Calculated properties

We ran PBE on TiTaSiGe [No. 47] (uniaxial [100] strain of +2%) and found that its d_max from Ge to its first coordination shell is 3.014 Å and its mean transverse normal strain is -0.686 %.